First-principles data

Na2 Pt1 Te2 (010) (No. 36), t_film = 11.4 Å by PBEsol => ionization potential (IP) 4.39 eV
rhombohedral As2Te3, two-dimensional crystal, number of layers: 2 by rVV10 => ionization potential (IP) 4.94 eV
Br2 Ti1 (No. 12), two-dimensional crystal, number of layers: 4 by rVV10 => ionization potential (IP) 4.46 eV
F2 H1 Na1 (001) (No. 58), t_film = 8.6 Å by LDA => ionization potential (IP) 8.15 eV
Se2 Te1, point defect S_Se in a sheet, 1 of 24 replaced by PBEsol => ionization potential (IP) 5.30 eV
Ca2 Ge1 S4 (001) (No. 70), t_film = 3.8 Å by PBEsol => ionization potential (IP) 5.96 eV
Te2 W1, two-dimensional crystal by PBEsol => ionization potential (IP) 4.75 eV
ordered ZnS0.25Se0.5Te0.25 (11-20) (No. 160), t_film = 8.0 Å by HSE06 => ionization potential (IP) 6.10 eV
Cd3 S2 Te1 (010) (No. 44), t_film = 12.8 Å by r²SCAN+D3(BJ)-ATM+SOC => ionization potential (IP) 5.42 eV
Al1 F6 Ir1 (10-10) (No. 148), t_film = 4.3 Å by r²SCAN => ionization potential (IP) 7.72 eV
Ag1 N2 Na1 O4 (100) (No. 43), t_film = 9.6 Å by PBEsol => ionization potential (IP) 5.65 eV
ScBi2SbSe6 (Cm), sheet, 1 layer by rVV10 (remark: doubtful) => ionization potential (IP) 5.92 eV
Cd1 Cs1 Li1 Te2 (100) (No. 119), t_film = 11.5 Å by N12-SX => ionization potential (IP) 4.70 eV
Ti2TeSe6 (C2/m), sheet, 1 layer by MS-B86bl => ionization potential (IP) 5.30 eV
Cd1 Pb2 S1 Te2 (11-20) (No. 164), t_film = 13.0 Å by vdW-DF-cx (remark: doubtful: the cells may differ in a second way, such as a distortion that only some of them made, so their differences needn't come from the stated change) => ionization potential (IP) 4.83 eV
ordered PtS1.5Se0.5, two-dimensional crystal by SCAN+rVV10 => ionization potential (IP) 6.40 eV